DFT results

one strontium atom on an unsupported 1T-SnS2 monolayer with two sulfur vacancies, one on each side, at the closest possible distance, at the site where it adsorbs by r2SCAN+rVV10 -> Bader charge of Sr 1.56 e, Hirshfeld moment of Sr 0.00 μB, net spin moment 0 μB, shortest Sr-S distance 2.75 Å
the gas-phase dissociation CrMe2 → CrMe + CH3 by B2GP-PLYP-D3(BJ)//ωB97X-D3(BJ) (remark: not checked against measurements) -> bond dissociation energy at 0 K 1.93 eV